Crystal, System, Theory, Remark, Thermochemical onset at 0 K [eV]
the gas-phase dissociative ionization e⁻ + ZnHI → ZnI⁺ + H + 2 e⁻, -, ωB97M-V//ωB97X-D3(BJ), not checked against measurements, 11.56
gas-phase dissociative ionization e⁻ + Sn(OH)(Me-amd) → Sn(OH)⁺ + Me-amd + 2 e⁻, "Me-amd: N,N'-dimethylacetamidinato", ωB97M-V//ωB97X-D3(BJ), not checked against measurements, 10.16
gas-phase dissociative electron attachment e⁻ + i-C3F7 → CF3CCF3 + F⁻, parent molecule: heptafluoroisopropyl radical, PBE0-D3(BJ)//ωB97X-D3(BJ), not checked against measurements, 1.85
the gas-phase dissociative ionization e⁻ + SiH2I2 → SiHI2 + H⁺ + 2 e⁻, -, B2GP-PLYP-D3(BJ)//ωB97X-D3(BJ), not checked against measurements, 17.15
gas-phase reaction e + SnH3(SiH3) → SnH2(SiH3) + H⁺ + 2e, -, r2SCAN-D4//ωB97X-D3(BJ), not checked against measurements, 16.63
the gas-phase dissociative ionization e⁻ + Pd(allyl) → Pd⁺ + allyl + 2 e⁻, -, ωB97M-V//ωB97X-D3(BJ), not checked against measurements, 9.74
the gas-phase dissociative electron attachment e⁻ + Si(nPr)(OMe)2 → Si(OMe)2 + nPr⁻, -, CCSD(T)//ωB97X-D3(BJ), not checked against measurements, 1.56
gas-phase dissociative ionization e⁻ + Si(NH2)(OMe)2 → Si(OMe)2⁺ + NH2 + 2 e⁻, -, ωB97M-V//ωB97X-D3(BJ), not checked against measurements, 10.89
electron-impact dissociative attachment of TaF3Cl2 gas forming TaF3Cl and Cl⁻, -, r2SCAN-D4//ωB97X-D3(BJ), not checked against measurements, 0.72
gas-phase dissociative ionization e⁻ + Cu(hfac)(vtms) → Cu(vtms)⁺ (rearranged) + hfac + 2 e⁻, "hfac: hexafluoroacetylacetonato, vtms: vinyltrimethylsilane", r2SCAN-D4//ωB97X-D3(BJ), not checked against measurements, 10.88
gas-phase ion-pair dissociation e⁻ + TaI4 → TaI3⁺ + I⁻ + e⁻, -, B2GP-PLYP-D3(BJ)//ωB97X-D3(BJ), not checked against measurements, 7.28
gas-phase dissociative ionization e⁻ + SnMe(NH2)2 → SnMe(NH2)⁺ + NH2 + 2 e⁻, -, B2GP-PLYP-D3(BJ)//ωB97X-D3(BJ), not checked against measurements, 9.54